compound  symmetry  system  theory  remark  result
RuCu8Al3  #156  neutral missing Al atom (next to 5 Cu and 3 Ru), 48 atoms per supercell  rMS-RPBEl  -  density of electronic states g(E) within roughly 0.4 eV on either side of the Fermi level 0.393 states/eV per atom
Ba3CaAu  R-3m  La substituting for Ca, 1 in 7  HSE06  -  density of electronic states g(E) within roughly 0.4 eV on either side of the Fermi level 1.093 states/eV per atom
CoPtGe2  #11  neutral missing Ge atom (6-fold site), 32-site supercell, all Δμ = 0 relative to the elemental phases  MS-B86bl  doubtful: it includes the strain energy of another functional's geometry  defect formation enthalpy ΔHf 3.33 eV
CaPd4Al6  #187  neutral interstitial Al, 33 atoms per supercell  r2SCAN  -  density of electronic states g(E) within roughly 0.4 eV on either side of the Fermi level 0.301 states/eV per atom
InGa4P2As3  I-4m2  neutral P-on-Ga antisite (next to 4 As), 50-atom cell, from the pure elements  HSE06  doubtful: it includes the strain energy of another functional's geometry  defect formation enthalpy ΔHf 3.10 eV
rock-salt ScN  Fm-3m  Y substituting for Sc, 1 in 27  PBEsol  -  density of electronic states g(E) within roughly 0.4 eV on either side of the Fermi level 0.037 states/eV per atom
CdCo2F6  #162  Co-site Al, 1 of 6 replaced  r2SCAN  -  total spin magnetic moment of the cell 14.07 μB; largest atomic spin magnetic moment 2.604 μB
RuIrCu2Al8  #89  -  rev-vdW-DF2  -  density of electronic states g(E) within roughly 0.4 eV on either side of the Fermi level 0.442 states/eV per atom
Cs2Hg2Br2I3Cl  Pm  -  SevenNet-0 (machine-learned potential)  doubtful: it relaxed to a cell whose proportions differ from the given one's by over 8%  highest Γ-point phonon frequency of the simulation cell 216.6 cm^-1
TiNbCN  #99  neutral missing Ti atom (next to 5 C and 1 N), 32-site supercell, all Δμ = 0 relative to the elemental phases  PET-OMat-S (machine-learned potential)  -  defect formation enthalpy ΔHf 4.59 eV
In3Al2N4As  #160  -  PBEsol  without LO-TO splitting  highest-frequency Γ mode without LO–TO splitting 711 cm^-1
In2CuMnS4  #121  In-site Tl, 1 of 8 replaced  HSE12s  doubtful: the cells may differ in a second way, such as a distortion that only some of them made, so their differences needn't come from the stated change  density of electronic states g(E) within roughly 0.4 eV on either side of the Fermi level 0.127 states/eV per atom; electron spin polarization in an energy window around EF 1.64 %; total spin magnetic moment of the cell 19.24 μB
CaPt3Ga2  #191  -  HSE06  -  bulk elastic modulus 146 GPa
Ba2La2NiTe2O12  #148  neutral missing Ba atom, 38 atoms per supercell  PBEsol+DMFT  -  largest persistent d-electron local moment in the paramagnet 1.722 μB; instantaneous d-shell moment (maximum over sites) 1.804 μB
RuCu2Al3  #123  -  PBEsol  -  bulk elastic modulus 156 GPa
MgBiO3  #148  (11-20) surface, 5.6 Å thick film  HSE06  -  specific surface energy 0.44 J/m²
HfTiS4  #11  neutral missing S atom (next to 2 Hf and 1 Ti), 36 atoms per supercell  rVV10  doubtful: the moment doesn't fit the electron count, so bands are partly filled on this k-mesh  calculated maximum gap around the Fermi energy 0.608 eV; calculated energy separation between the highest filled and lowest empty states 0.000 eV
ScAu2AgGa2  #164  Sc-site Zr, 1 of 6 replaced  r2SCAN  -  substitutional energy 0.54 eV
BaSrAu4  #71  (100) surface, 4.7 Å thick film  PBEsol  doubtful  density of electronic states g(E) within roughly 0.2 eV on either side of the Fermi level 0.417 states/eV per atom
AgCoF4  #65  (010) surface, 10.9 Å thick film  r2SCAN  not the ground state  largest atomic spin magnetic moment 3.126 μB
Cu2SiO3  #36  Si-site Ga, 1 of 6 replaced  LDA  -  calculated maximum gap around the Fermi energy 1.412 eV; calculated energy separation between the highest filled and lowest empty states 0.000 eV
ScSb3Se4Te2  Pm  sheet, 2 layers  rVV10  doubtful  CBM depth below vacuum 3.99 eV
Sc6N5  C2/m  -  SevenNet-l3i5 (machine-learned potential)  -  average volume per atom 12.8 A^3/atom
Ta5Nb4Ru  #123  -  PET-MAD-S 1.6 (machine-learned potential)  without LO-TO splitting  highest-frequency Γ mode without LO–TO splitting 199 cm^-1